DFT results

LaNa2SbS4 in #5; DD-RSH-CAM with spin-orbit coupling; calculated excess of the least direct gap over the band gap by DD-RSH-CAM: 0.00 eV
YRuSi3 (yttrium ruthenium silicide) in #107; isotropic Eliashberg theory in PBEsol; superconducting temperature by isotropic Eliashberg theory: 2.0 K
VTiZnLiN4 in #7, gap: G0W0, wavelength: 248, period: 100, width: 30, height: 150; Meep, on r2SCAN with the gap of G₀W₀@r2SCAN; wire-grid extinction ratio at 248 nm: 47.9 dB; wire-grid transmittance at 248 nm: 42 %
(110) intermetallic Fe2CoRu surface in #225; r2SCAN meta-GGA; work function: 4.73 eV